According to transition-state theory on optB88-vdW//r2SCAN+rVV10 (no better than guessing on published processes), the initial uptake of Si2Cl6 after the inhibitor (dimethylamino)trimethylsilane (100 Pa; a layer with a one-molecule gap in each cell wherever it stays, which leaves SiOCH with none) on clean Cu(111) vs. SiOCH modelled as methylated a-SiO2 with 2.8 Si-CH3/nm² and 1.4 OH/nm² (P_prec = 10 Pa) (remark: r2SCAN+rVV10 missed its lab check on sticking probabilities; first steps on ideal surfaces, not a film's selectivity; one patch of a glass that a learned potential made; the limits are for a further step that takes 1 s or no time; the slab may have a lower form; this approach missed its lab check on selectivity; uptake on Cu(111) may be too low) has a lower limit of log10 of the uptake rate on Cu(111) over that on SiOCH (550 °C) of -0.7 and a upper limit of log10 of the uptake rate on Cu(111) over that on SiOCH (550 °C) of 1.5.